DFT results

HSE06-D3(BJ)//r²SCAN+rVV10 with a ωB97M-V cluster correction run on H-terminated Si(110) (one H per surface Si atom), etch step (*Si)(*SiH)2Si• + SF4(g) → (*Si)(*SiH)2SiF + SF3(g) (the dangling bond taking F from SF4), simulation cell of 1.25 nm² (remark: r2SCAN+rVV10 missed its lab check on barriers; semilocal DFT tends to lower or remove radicals' barriers) finished: energy barrier from the adsorbed reactants to the transition state = 0.42 eV, E(TS) − E(separated reactants) = 0.23 eV, maximum energy increase from any state to any later state along the reaction path, counting desorption = 0.42 eV
PBEsol on r²SCAN geometries run on tetragonal Ta4N3 (space group I4/mmm), migration of the Ge interstitial, vacancy-ordered B1 superstructure (remark: not checked against measurements; a lower path may be missing) finished: activation energy for migration within the (001) plane = 4.65 eV, upper bound on the barrier to 3D long-range migration, Em = 5.93 eV, formation energy of the highest transition state for Ge migration, referenced to bulk Ge = 8.86 eV